First-principles data

We ran hybrid DFT (HSE06) on barium zincate (space group R-3m) (at 2 GPa) and found that its calculated band gap is 3.9 eV. When RhAuNi2Ge2 (space group P4mm) is calculated with DFT (r2SCAN), the calculated band gap is 0.0 eV. We ran hybrid DFT (HSE06) on Nb2AgC (space group P63/mmc) and found that its calculated band gap is 0.0 eV. We ran HSE03 on Sc6TaO12 (space group R-3) and found that its calculated band gap is 0.0 eV. When Zr3SSe5 (space group P3m1) (at 4 GPa) is calculated with DFT (r2SCAN), the calculated band gap is 0.2 eV. When RbTaSCl4 (space group C2) (+1% biaxial strain in the (010) plane) is calculated with hybrid DFT (HSE06), the calculated band gap is 3.5 eV. We ran hybrid DFT (HSE06) on Sc2Ag3 (space group I4/mmm) (at 2.5 GPa) and found that its calculated band gap is 0.0 eV. We ran HISS on graphite (carbon) (space group P63/mmc) (+1% uniaxial strain along [1-100]) and found that its calculated band gap is 0.0 eV. Experimentally, unstrained C (graphite, P63/mmc) has a band gap of 0.0 eV (0 K). We ran r2SCAN+D4 on K2CdSiTe4 (space group I-42m) (+1.2% shear strain between [110] and [001]) and found that its calculated band gap is 1.4 eV. We ran DFT (LDA) on IrPt3Rh4 (space group R-3m) and found that its calculated band gap is 0.0 eV. We ran DFT-PBEsol on CsRbInBr5 (space group Pmmm) and found that its calculated band gap is 1.7 eV. We ran hybrid DFT (HSE06) on Ca2AgAlTe4 (space group I-42m) and found that its calculated band gap is 2.4 eV.